{"formula": "4H-silicon carbide", "case": "defect pair of a F atom occupying a C lattice site and a vanadium atom occupying a Si lattice site, 4H crystal, complex on hexagonal (h) silicon and cubic (k) carbon sites, Q = -1, electron spin 3/2, roughly Cs geometry", "xc": "r²SCAN on HSE06 geometries", "net spin on all the C atoms [electrons]": 0.23, "net spin on all the F atoms [electrons]": 0.07, "net spin on all the Si atoms [electrons]": 0.53, "net spin on all the V atoms [electrons]": 2.17}